RPBE gives Ta9Co2S6 in P-62m (+0.75% biaxial strain in the (0001) plane) a N(E) within ~0.4 eV of E_F of 0.501 states/eV per atom.